First-principles data

formula, symmetry, system, functional, remark, result
thin melt-quenched Si₃N₄ film on hcp Ru(10-10), -, "overlayer: 46 atoms/nm², samples averaged: 2, as-cut top interlayer distance: 0.78 Å, surface cell: 92 Å²", r2SCAN, not checked against measurements; a learned potential made the layer, share of surface-reflected electrons that conserve k∥ 0.35; interband share of electron reflection 0.60
H interstitial near the amorphous Al₂O₃/amorphous InGaZnO₄ interface, -, "z = 0.8 Å into a-InGaZnO₄ (z = 0 at interface 1), nearest bonded atoms 1 O at q = +1, 1 Ga and 1 Zn at q = -1", TASK, one site in one model; shallow levels aren't counted, most stable charge state over the full E_F range of the a-InGaZnO₄ bandgap 1 e
Nb, No. 229, "hop of a single Sb impurity into an adjacent Nb vacancy, migration path of 2.86 Å, initial-to-final site vector (0.5, 0.5, 0.5) in crystal coordinates", r2SCAN + a wind-force scattering model, this method missed its lab check; its sign is often wrong in transition metals, "K (= Z*_w·ρ, j ∥ jump direction, negative along the electron flow) 91 uOhm cm"
"one gold atom on a free-standing, defect-free hexagonal BN monolayer", -, -, HSE06+rVV10 on r2SCAN+rVV10 geometries, the same calculation in r2SCAN+rVV10 missed its lab check, "−ΔE_ads at the most stable site, relative to the free atom 0.32 eV; saddle-point energy for passing through, measured from the free-atom limit 8.26 eV"
amorphous Al2O3 with 7.2 OH per nm², -, "reaction O-[C4H12NSi]* + AlMe2(OiPr) → O-AlMe(OiPr)* + [C4H12NSi]Me (AlMe2(OiPr) = isopropoxodimethylaluminium) at a full inhibitor layer of bis(dimethylamino)dimethylsilane (bound by SiMe2(NMe2)2 + H* → SiC4H12N* + C2H7N; 1.8 per nm²), less one molecule per cell,, 1.11 nm² cell", optB88-vdW//r2SCAN+rVV10, not checked against measurements; one patch of a glass that a learned potential made; other bonds change too; the slab has a lower form, energy of the adsorbed products relative to the separated reactants -2.03 eV; E(separated products) − E(separated reactants) -0.77 eV
dimer-reconstructed Si(100)-(2×1) surface with each dimer atom capped by one Cl, -, "etch step Cl2(g) → Cl (held as an anion, near the surface but with no covalent bond to it) + Cl (on a further Si and a further Si), with the surface's Si-Si parted (the first reaction of Cl2 near the Ge-Si back bond of (*Si)2(*SiCl)GeCl; Ge in place of the reacting Si atom), cell area 1.18 nm²", RPBE//r2SCAN+rVV10, not checked against measurements, binding energy of the reactant on the surface before reaction (negative if bound) 0.11 eV; reaction energy from the separated reactants to the product 1.19 eV
Ti-Pd compound Ti₂Pd₃, No. 63, "DFT structure at the r2SCAN level, a axis longest and c shortest", r2SCAN + spin-orbit coupling, -, "ρ₀λ product along a (constant mean free path approximation) 22.2 ×10⁻¹⁶ Ω m²; ρ₀λ product along b (constant mean free path approximation) 16.0 ×10⁻¹⁶ Ω m²; product of bulk resistivity and electron mean free path for current along c, with constant mean free path 14.6 ×10⁻¹⁶ Ω m²; resistivity times electron mean free path (same λ for all states, from the directional mean of the conductivity) 17.0 ×10⁻¹⁶ Ω m²"
TiSi2, Fddd, "He trapped at a vacancy of Si, He next to 1 Ti, including the vacancy's formation, He taken from He gas, removed Si referred to the pure element", PBEsol on rescaled r2SCAN geometries, not checked against measurements, solution energy without ZPE correction 4.12 eV; ΔE_sol (with r2SCAN ZPE correction) 4.21 eV
Ir, Fm-3m, "intrinsic stacking fault on (111), under 3% tensile strain along the plane's normal, counting the work against that constant stress", RPBE on r2SCAN geometries, not checked against measurements, fault energy per unit area 315 mJ/m²
"Ba:HfO₂ in the antipolar Pbca phase, 3.12 cation% Ba, with compensating V_O on 1.56% of O sites", -, "epitaxially strained to the (111) plane of the polar phase at +1% biaxial strain, in its own lowest-energy orientation, single Hf₃₁BaO₆₃ SQS", PBEsol, not checked against measurements, "energy difference from the polar Pca2_1 film, E − E_film(Pca2_1) -11.4 meV per formula unit"
Ru(0001) (clean surface), -, "reaction Ru(tmm)(CO)3 → C7H5O3Ru* + H* (by C-H scission; Ru(tmm)(CO)3 = tricarbonyl(trimethylenemethane)ruthenium) at a full inhibitor layer of iodoethane (bound by EtI → C2H4* + I* + ½ H2; 2.5 per nm²), supercell area of 1.57 nm²", rev-vdW-DF2//r2SCAN+rVV10, not checked against measurements, energy of the adsorbed products relative to the separated reactants 0.25 eV
an O vacancy in amorphous In-Ga-Zn oxide (In:Ga:Zn = 2:1:2), -, "161-atom sample no. 1, Fermi level at the conduction band minimum, against ½O2", DD-PBE0, a learned potential made the glass; not checked against measurements, formation energy at the most stable site in charge state +2 2.46 eV; formation energy at the most stable site in charge state 0 2.69 eV
amorphous In-Ga-Zn oxide (In:Ga:Zn = 10:1:1), -, "O atom (bonded to 3 In at 2.08 to 2.25 Å), defect-free, quenched sample 4", r2SCAN, such values missed their lab check; a learned potential made the glass, nuclear quadrupole coupling constant C_Q of ¹⁷O 3.75 MHz; quadrupolar asymmetry 0.09
single hafnium solute atom on a substitutional site 3.1 Å below the (100) surface of tungsten, -, -, BEEF-vdW on rescaled rev-vdW-DF2 geometries, the same calculation in rev-vdW-DF2 missed its lab check on pure metals, "E_sub (Hf replacing W, solid Hf and W as references) -0.16 eV; energy of segregation from the corresponding site 4.6 Å deep to this site (negative if favorable) -0.37 eV"
ordered Hf₀.₅Zr₀.₅O₂, No. 7, "N–vacancy complex (N_O–V_O), polar orthorhombic phase, Hf and Zr in alternate (001) planes, charge 0, spin 1/2, on the O site with 1 Hf and 2 Zr at a mean 2.11 Å and the O site with 2 Hf and 2 Zr at a mean 2.19 Å, about C1 symmetry, nucleus: N with 2 Zr at 2.07 to 2.23 Å and 2 Hf at 2.13 to 2.15 Å, part of the defect, 4.47 Å from the atom with the most spin", r2SCAN on HSE06 geometries, -, Voronoi spin population of the atom 0.060 electrons
the coincidence interface of Ru(0001) with Ta-terminated WC-type TaN(0001), -, "matched at 16:13 surface cells, rotated by 13.9°, TaN strained by 2.2% and 2.2%", r2SCAN+rVV10, the same calculation in r2SCAN missed its lab check; an idealized interface, work of adhesion of the interface 6.32 J/m2